Calculated properties

With DFT-PBEsol, we obtain for Ir$_{2}$Si [Pnma] a density of states within about 0.4 eV of the Fermi level of 0.481 states/eV per atom.

With DFT-r2SCAN, we obtain for Te$_\text{P}$ (site 6 of 6) in Ga$_{2}$InP$_{3}$ [Pm] (sublattice concentration 1/12) (remark: doubtful) a substitution energy of 1.40 eV.